LAK on r2SCAN geometries predicts that an O atom (bonded to 2 In and 1 Ga; 2.53 Å from the defect) at interstitial H (charge -1; as H on metal; nearest metals Zn at 1.6 Å, In at 1.8 Å, Zn at 3.0 Å, Ga at 3.2 Å and In at 3.3 Å) in amorphous InGaZnO4 (cooled at 270 K/ps) (remark: such values missed their lab check; a learned potential made the glass; usually not the lowest form at this charge; includes a lasting rearrangement of the glass) has a ¹⁷O NMR quadrupolar coupling parameter C_Q of 5.74 MHz.